{"compound": "InBi (indium bismuthide)", "space_group": "Immm, no. 71", "system": "+1% uniaxial strain along [100]", "method": "r2SCAN", "density of states within about 0.2 eV of the Fermi level [states/eV per atom]": 0.397, "mean Fermi velocity [10⁵ m/s]": 12.38}
{"compound": "TiMoS4", "space_group": "P-6m2", "method": "r²SCAN+rVV10", "remark": "doubtful", "density of states within about 0.2 eV of the Fermi level [states/eV per atom]": 0.150}
{"compound": "hcp ruthenium", "method": "PBE", "density of states within about 0.2 eV of the Fermi level [states/eV per atom]": 0.812, "mean Fermi velocity [10⁵ m/s]": 6.732}
{"compound": "Ni2 Sn1", "space_group": "P6_3/mmc, no. 194", "method": "SCAN", "density of states within about 0.2 eV of the Fermi level [states/eV per atom]": 0.600}